Calculated properties

| Formula | Symmetry | System | Functional | Remark | Result | measured |
|---|---|---|---|---|---|---|
| Li2SrAsP | I4mm | - | DFT-PBEsol | - | formation energy -0.84 eV per atom | - |
| Y4AuAsSe2 | #65 | - | DFT-PBEsol | - | volume 23.7 Å³ per atom | - |
| tetragonal Bi4Ti3O12 | - | P = 2.5 GPa | DFT-r2SCAN | - | lattice constant a 3.804 Å; lattice constant c 32.44 Å; density 8.290 g/cm³; mean distance to the nearest neighbour 2.031 Å; shortest distance from Bi to its first shell of neighbours 2.283 Å; longest distance from Bi to its first shell of neighbours 2.886 Å | Bi4Ti3O12 (Aurivillius, I4/mmm) at ambient pressure: a = 3.866 Å; Bi4Ti3O12 (tetragonal, I4/mmm) at ambient pressure: density = 7.96 g/cm³ |
| Ba2Au6MgTl5 | #6 | - | DFT-r2SCAN | - | density 11.46 g/cm³; mean distance to the nearest neighbour 2.922 Å; lattice constant a 8.265 Å; lattice constant b 4.695 Å; lattice constant c 9.344 Å; β of the conventional cell 90.16 ° | - |
| Hf2ZnAl | #47 | - | r2SCAN+SOC | - | formation energy -0.28 eV per atom | - |
| CuBS2 | #4 | uniaxially strained by +0.75% along [001] | DFT-PBEsol | - | energy relative to the unstrained cell 0.380 meV/atom; uniaxial stress, positive in tension 1.128 GPa | - |
| Rh2Al3 | P-3m1 | - | LAK | doubtful: it includes the strain energy of another functional's geometry | formation energy -0.83 eV per atom | - |
| HfTaNbWSi2 | Amm2 | - | DFT-PBEsol | - | volume 16.0 Å³ per atom | - |
| Mg3MoN3 | #63 | - | DFT-PBEsol | - | volume 11.5 Å³ per atom | - |
| HfTaNb2S8 | #12 | +2% (100) biaxial strain | DFT-r2SCAN | - | density of states within about 0.4 eV of the Fermi level 0.399 states/eV per atom | - |
| TiAl2 | #59 | +0.75% (001) biaxial strain | DFT-r2SCAN | - | lattice constant a 3.107 Å; lattice constant b 3.795 Å; lattice constant c 8.420 Å; density 3.406 g/cm³; mean distance to the nearest neighbour 2.796 Å; shortest distance from Ti to its first shell of neighbours 2.787 Å | unstrained TiAl2 (I41/amd): density = 3.512 g/cm³ (X-ray density) |
| Au2InGa2 | P63/mmc | +2% uniaxial strain along [0001] | DFT-r2SCAN | - | volume 20.3 Å³ per atom | - |
| UPt2 | Cmcm | - | WC | - | magnetic moment 0.37 μB per atom | - |
| NiCuPt | #74 | P = 4.5 GPa | BLYP | - | calculated band gap 0.00 eV | - |
| Y2CuO4 | I4/mmm | - | MACE-MPA-0 (machine-learned potential) | - | formation energy -2.81 eV per atom | - |
| ordered YAgSe0.75S0.25Te | #6 | [001], [010] shear strain component = +3.6% | DFT-r2SCAN | - | hole mass (harmonic mean over directions) 0.680 m_e; energy relative to the unstrained cell 2.227 meV/atom; shear stress 0.718 GPa | - |